Computed values

Formula & Case & Method & Remark & Result \\
\hline
amorphous oxide with a metal composition of In:Ga:Zn = 3:1:1 & In atom (bonded to 5 O; 2.79 Å from the defect) at an O vacancy with one H 2.7 Å away (charge -1; as H on metal; the missing O was bonded to 4 In; the metals nearest to the vacant site are In at 1.9 Å, In at 2.3 Å, In at 2.6 Å, In at 2.7 Å and In at 2.8 Å) & LAK on r²SCAN geometries & such values missed their lab check, which had only other elements; a learned potential made the glass; it may ionize in a larger cell; metals trap two of the electrons, and in HSE06 such forms are almost never as stable as charge +1 & quadrupole coupling C_Q of ¹¹⁵In -223 MHz \\
amorphous oxide with a metal composition of In:Ga:Zn = 2:3:1 & In atom (with a share of the trapped electrons; neighbours O at 2.09, 2.16, 2.31 and 2.54 Å; nearest metal In at 2.83 Å; 4.63 Å from the defect) at interstitial H (charge -1; as a hydroxyl; nearest metals In at 2.6 Å, Ga at 2.6 Å, In at 2.7 Å, Ga at 2.8 Å and In at 2.8 Å) & LAK on r²SCAN geometries & such values missed their lab check, which had only other elements; a learned potential made the glass; metals trap two of the electrons, and in HSE06 such forms are almost never as stable as charge +1; includes a lasting rearrangement of the glass & quadrupole coupling C_Q of ¹¹⁵In 283 MHz; field-gradient asymmetry η 0.72 \\
amorphous InZnO_x (In/Zn = 2/1) & In atom (bonded to 6 O; to 5 O without the defect; 3.44 Å from the defect) at an O vacancy holding two H (charge 0; as two H on metals; the missing O was bonded to 1 In and 2 Zn; nearest metals Zn at 2.0 Å, In at 2.1 Å, Zn at 2.3 Å, In at 3.4 Å and In at 3.4 Å) & DFT-r2SCAN & such values missed their lab check, which had only other elements; a learned potential made the glass & quadrupole coupling C_Q of ¹¹⁵In -260 MHz; field-gradient asymmetry η 0.49 \\
amorphous In-Ga-Zn oxide (In:Ga:Zn = 3:2:1) & In atom (bonded to 6 O; 3.44 Å from the defect) at an O vacancy holding two H (charge +2; as one H on metal and a hydroxyl; the missing O was bonded to 2 In and 1 Ga; nearest metals In at 2.0 Å, In at 2.1 Å, Ga at 2.8 Å, Ga at 3.0 Å and Ga at 3.4 Å) & DFT-r2SCAN & such values missed their lab check, which had only other elements; a learned potential made the glass; the sign means little, as η is near 1 & quadrupole coupling C_Q of ¹¹⁵In -285 MHz; field-gradient asymmetry η 0.93 \\
amorphous In$_2$O$_3$ (a-In$_2$O$_3$) & In atom (bonded to 5 O; 2.10 Å from the defect) at an O vacancy (charge +2; the missing O was bonded to 3 In; nearest metals In at 2.0 Å, In at 2.1 Å, In at 2.2 Å, In at 3.4 Å and In at 3.6 Å) & HSE06 on r²SCAN geometries & such values missed their lab check, which had only other elements; a learned potential made the glass & quadrupole coupling C_Q of ¹¹⁵In -188 MHz \\
amorphous oxide with a metal composition of In:Ga:Zn = 5:1:3 & In atom (bonded to 6 O; 2.78 Å from the defect) at an O vacancy with one H 3.0 Å away (charge -1; as H on metal; the missing O was bonded to 1 Ga and 2 Zn; the metals nearest to the vacant site are Ga at 1.6 Å, Zn at 1.7 Å, Zn at 2.0 Å, Zn at 3.0 Å and Zn at 3.2 Å) & LAK on r²SCAN geometries & such values missed their lab check, which had only other elements; a learned potential made the glass; it may ionize in a larger cell; metals trap two of the electrons, and in HSE06 such forms are almost never as stable as charge +1 & quadrupole coupling C_Q of ¹¹⁵In -204 MHz \\
amorphous oxide with a metal composition of In:Ga:Zn = 2:1:2 & In atom (bonded to 5 O at 2.07 to 2.26 Å), defect-free, quenched sample 7 & DFT-r2SCAN & such values missed their lab check, which had only other elements; a learned potential made the glass & quadrupole coupling C_Q of ¹¹⁵In 383 MHz; field-gradient asymmetry η 0.38 \\
amorphous In-Ga oxide (In:Ga = 1:1) & In atom (bonded to 5 O at 2.12 to 2.16 Å), defect-free, quenched sample 8 & DFT-r2SCAN & such values missed their lab check, which had only other elements; a learned potential made the glass & quadrupole coupling C_Q of ¹¹⁵In 281 MHz; field-gradient asymmetry η 0.34 \\
amorphous In-Ga-Zn oxide (In:Ga:Zn = 2:2:1) & In atom (bonded to 5 O; 2.62 Å from the defect) at interstitial H (charge -1; as a hydroxyl; nearest metals In at 2.6 Å, Ga at 2.7 Å, In at 2.8 Å, Ga at 2.8 Å and In at 2.8 Å) & LAK on r²SCAN geometries & such values missed their lab check, which had only other elements; a learned potential made the glass; metals trap two of the electrons, and in HSE06 such forms are almost never as stable as charge +1; includes a lasting rearrangement of the glass & quadrupole coupling C_Q of ¹¹⁵In -297 MHz \\
a-InGaZnO$_4$ cooled at a rate of 3 × 10¹² K/s & In atom (bonded to 6 O; 3.08 Å from the defect) at an O vacancy with one H 2.2 Å away (charge -1; as H on metal; the missing O was bonded to 1 In, 1 Ga and 2 Zn; the metals nearest to the vacant site are Ga at 1.7 Å, Zn at 1.8 Å, Zn at 2.3 Å, In at 2.4 Å and Zn at 2.9 Å) & HSE06 on r²SCAN geometries & such values missed their lab check, which had only other elements; a learned potential made the glass; metals trap two of the electrons, and in HSE06 such forms are almost never as stable as charge +1 & quadrupole coupling C_Q of ¹¹⁵In 107 MHz \\
amorphous In-Ga-Zn oxide (In:Ga:Zn = 4:1:1) & In atom (bonded to 4 O and 1 H; to 5 O without the defect; 2.17 Å from the defect) at an O vacancy holding one H (charge +1; as H on metal; the missing O was bonded to 3 In; nearest metals In at 2.1 Å, In at 2.2 Å, In at 2.2 Å, In at 3.0 Å and In at 3.5 Å) & LAK on r²SCAN geometries & such values missed their lab check, which had only other elements; a learned potential made the glass & quadrupole coupling C_Q of ¹¹⁵In -231 MHz \\
amorphous InGaO_x (In/Ga = 2/1) & In atom (bonded to 5 O; 3.61 Å from the defect) at an O vacancy (charge 0; the missing O was bonded to 1 In and 2 Ga; nearest metals In at 1.8 Å, Ga at 1.8 Å, Ga at 2.7 Å, Ga at 3.0 Å and In at 3.6 Å) & HSE06 on r²SCAN geometries & such values missed their lab check, which had only other elements; a learned potential made the glass; the structure isn't a minimum in HSE06; it may ionize in a larger cell & quadrupole coupling C_Q of ¹¹⁵In -339 MHz \\
amorphous oxide with a metal composition of In:Ga:Zn = 1:3:6 & In atom (bonded to 5 O; 3.78 Å from the defect) at interstitial H (charge -1; as a hydroxyl; nearest metals Zn at 2.5 Å, Ga at 2.5 Å, Zn at 2.5 Å, Ga at 2.7 Å and Zn at 3.0 Å) & DFT-r2SCAN & such values missed their lab check, which had only other elements; a learned potential made the glass; metals trap two of the electrons, and in HSE06 such forms are almost never as stable as charge +1; includes a lasting rearrangement of the glass & quadrupole coupling C_Q of ¹¹⁵In -311 MHz; field-gradient asymmetry η 0.73 \\
amorphous In-Ga oxide (In:Ga = 3:1) & In atom (bonded to 6 O at 2.03 to 2.51 Å), defect-free, quenched sample 7 & HSE06 on r²SCAN geometries & such values missed their lab check, which had only other elements; a learned potential made the glass; the sign means little, as η is near 1 & quadrupole coupling C_Q of ¹¹⁵In -365 MHz \\
amorphous InZnO_x (In/Zn = 1/5) & In atom (bonded to 5 O; 2.98 Å from the defect) at an O vacancy (charge 0; the missing O was bonded to 4 Zn; nearest metals Zn at 1.6 Å, Zn at 1.7 Å, Zn at 1.8 Å, Zn at 2.5 Å and In at 3.0 Å) & DFT-r2SCAN & such values missed their lab check, which had only other elements; a learned potential made the glass; it may ionize in a larger cell & quadrupole coupling C_Q of ¹¹⁵In -259 MHz; field-gradient asymmetry η 0.35 \\
amorphous oxide with a metal composition of In:Ga:Zn = 1:3:2 & In atom (neighbours O at 2.07, 2.14, 2.14 and 2.21 Å; H at 1.84 Å; nearest metal Ga at 2.98 Å; 1.84 Å from the defect) at interstitial H (charge -1; as H on metal; nearest metals In at 1.8 Å, In at 2.3 Å, Ga at 2.4 Å, Ga at 2.7 Å and Ga at 3.1 Å) & DFT-r2SCAN & such values missed their lab check, which had only other elements; a learned potential made the glass; usually not the lowest form at this charge; includes a lasting rearrangement of the glass & quadrupole coupling C_Q of ¹¹⁵In 181 MHz; field-gradient asymmetry η 0.68 \\
amorphous InZnO_x (In/Zn = 1/1) & In atom (bonded to 6 O; 3.82 Å from the defect) at an O vacancy holding two H (charge +2; as one H on metal and a hydroxyl; the missing O was bonded to 2 In and 2 Zn; nearest metals Zn at 1.9 Å, In at 2.1 Å, Zn at 2.6 Å, In at 3.0 Å and In at 3.6 Å) & LAK on r²SCAN geometries & such values missed their lab check, which had only other elements; a learned potential made the glass; the sign means little, as η is near 1 & quadrupole coupling C_Q of ¹¹⁵In 144 MHz \\
amorphous InZnO_x (In/Zn = 1/2) & In atom (bonded to 6 O at 2.08 to 2.31 Å), defect-free, quenched sample 5 & HSE06 on r²SCAN geometries & such values missed their lab check, which had only other elements; a learned potential made the glass & quadrupole coupling C_Q of ¹¹⁵In 205 MHz \\
amorphous InZnO_x (In/Zn = 5/1) & In atom (bonded to 5 O; 3.87 Å from the defect) at an O vacancy holding one H (charge +1; as H on metal; the missing O was bonded to 3 In; nearest metals In at 2.0 Å, In at 2.3 Å, In at 2.3 Å, Zn at 3.0 Å and In at 3.4 Å) & HSE06 on r²SCAN geometries & such values missed their lab check, which had only other elements; a learned potential made the glass & quadrupole coupling C_Q of ¹¹⁵In 180 MHz \\
amorphous oxide with a metal composition of In:Ga:Zn = 1:2:1 & In atom (bonded to 6 O; 3.61 Å from the defect) at interstitial H (charge -1; as a hydroxyl; nearest metals Ga at 2.2 Å, Zn at 2.4 Å, Zn at 2.5 Å, Ga at 2.5 Å and Zn at 2.6 Å) & HSE06 on r²SCAN geometries & such values missed their lab check, which had only other elements; a learned potential made the glass; metals trap two of the electrons, and in HSE06 such forms are almost never as stable as charge +1; includes a lasting rearrangement of the glass & quadrupole coupling C_Q of ¹¹⁵In 93 MHz \\
amorphous InZnO_x (In/Zn = 1/3) & In atom (with a share of the trapped electrons; neighbours O at 2.19, 2.22, 2.29 and 2.38 Å; nearest metal Zn at 2.82 Å; 2.88 Å from the defect) at interstitial H (charge -1; as a hydroxyl; nearest metals Zn at 2.4 Å, Zn at 2.7 Å, Zn at 2.7 Å, In at 2.8 Å and In at 2.9 Å) & LAK on r²SCAN geometries & such values missed their lab check, which had only other elements; a learned potential made the glass; it may ionize in a larger cell; metals trap two of the electrons, and in HSE06 such forms are almost never as stable as charge +1; includes a lasting rearrangement of the glass; the sign means little, as η is near 1 & quadrupole coupling C_Q of ¹¹⁵In 131 MHz; field-gradient asymmetry η 0.92 \\
amorphous oxide with a metal composition of In:Ga:Zn = 5:1:6 & In atom (bonded to 6 O; 3.80 Å from the defect) at an O vacancy with one H 2.4 Å away (charge -1; as H on metal; the missing O was bonded to 1 In and 2 Zn; the metals nearest to the vacant site are Zn at 1.5 Å, Zn at 1.6 Å, In at 2.4 Å, Zn at 2.8 Å and Zn at 2.9 Å) & DFT-r2SCAN & such values missed their lab check, which had only other elements; a learned potential made the glass; it may ionize in a larger cell; metals trap two of the electrons, and in HSE06 such forms are almost never as stable as charge +1 & quadrupole coupling C_Q of ¹¹⁵In 133 MHz; field-gradient asymmetry η 0.16 \\
amorphous oxide with a metal composition of In:Ga:Zn = 3:1:2 & In atom (bonded to 6 O; 2.76 Å from the defect) at interstitial H (charge -1; as H on metal; nearest metals In at 1.8 Å, Zn at 2.0 Å, Ga at 2.7 Å, In at 2.8 Å and Zn at 2.9 Å) & DFT-r2SCAN & such values missed their lab check, which had only other elements; a learned potential made the glass; usually not the lowest form at this charge; includes a lasting rearrangement of the glass & quadrupole coupling C_Q of ¹¹⁵In 276 MHz; field-gradient asymmetry η 0.59 \\
amorphous oxide with a metal composition of In:Ga:Zn = 2:1:3 & In atom (bonded to 5 O; 3.93 Å from the defect) at an O vacancy (charge 0; the missing O was bonded to 3 In and 1 Zn; nearest metals Zn at 1.9 Å, In at 1.9 Å, In at 2.1 Å, In at 2.3 Å and Ga at 3.3 Å) & DFT-r2SCAN & such values missed their lab check, which had only other elements; a learned potential made the glass & quadrupole coupling C_Q of ¹¹⁵In 246 MHz; field-gradient asymmetry η 0.68 \\